r²SCAN+rVV10 predicts that the band of the bend of CH bonded to two C and Hf (mixed with the C-C stretch of CH bonded to two C and Hf; the highest in wavenumber of 6 such; 4 modes per cell) at the reacting site before the step O-Hf(C5H5)2Cl* + H2O → O-Hf(C5H5)2(OH)* + HCl (earlier: HfCp2Cl2 binds at O-H and loses Cl as HCl) on α-cristobalite SiO2(101) with 4.9 single silanols per nm² (1.6 nm² cell) (remark: not checked against measurements) has an infrared intensity I⊥ (per cell, field perpendicular to the surface plane) of 3.3 km/mol.